Si2 W1 in Pnma, -0.8% biaxial strain in the (001) plane | PET-OMat-S (machine-learned potential) | elastic strain energy: 2.419 meV per atom | average in-plane normal stress (+ tensile, − compressive): -3.433 GPa
TaP in I41md, +1% uniaxial strain along [001] | SCAN+rVV10 | elastic strain energy: 0.954 meV per atom | uniaxial stress (tension positive): 1.895 GPa
Cu4 Zn5 in I4/mmm, +2% biaxial strain in the (001) plane, other dimensions held | PBEsol (remark: doubtful) | elastic strain energy: 7.218 meV per atom
ordered Fe$_{2}$Si$_{1.5}$Ge$_{1.5}$ in C222, +1.5% uniaxial strain along [001], other dimensions held | r2SCAN | elastic strain energy: 2.434 meV per atom | uniaxial stress (tension positive): 4.196 GPa
CsCl-type CoSi in Pm-3m, +0.5% uniaxial strain along [111] | PET-OMat-S (machine-learned potential) | elastic strain energy: 0.156 meV per atom | uniaxial stress (tension positive): 0.965 GPa
Ba1 La1 P2 Pd2 in P$\bar{3}$m1, -2.4% biaxial strain in the (0001) plane | SevenNet-l3i5 (machine-learned potential) | elastic strain energy: 12.58 meV per atom | average in-plane normal stress (+ tensile, − compressive): -3.813 GPa
Al1 In3 P2 Sb2 in Amm2, -1% uniaxial strain along [100] | PET-OMAD-S (machine-learned potential) | elastic strain energy: 0.620 meV per atom | uniaxial stress (tension positive): -0.704 GPa
In4Al3NAs6 in R3m, +3% biaxial strain in the (0001) plane | GAM | elastic strain energy: 15.54 meV per atom | average in-plane normal stress (+ tensile, − compressive): 3.111 GPa
chalcopyrite AgInSe$_{2}$ in I$\bar{4}$2d, +1% biaxial strain in the (110) plane | PBEsol | elastic strain energy: 1.257 meV per atom | average in-plane normal stress (+ tensile, − compressive): 0.755 GPa
C$_{4}$H$_{5}$BrClN$_{3}$ in P$\bar{1}$, +4.5% biaxial strain in the (001) plane | PET-OMAD-S+D3(BJ) (machine-learned potential) | elastic strain energy: 4.040 meV per atom | average in-plane normal stress (+ tensile, − compressive): 1.001 GPa
Br6 Ca1 Sr2 in C2/m, +1.5% uniaxial strain along [001], other dimensions held | rev-vdW-DF2 | elastic strain energy: 0.844 meV per atom | uniaxial stress (tension positive): 0.529 GPa
Ge7 S2 Se1 Te4 in R3m, +1.6% biaxial strain in the (0001) plane | SevenNet-l3i5 (machine-learned potential) | elastic strain energy: 2.916 meV per atom | average in-plane normal stress (+ tensile, − compressive): 1.146 GPa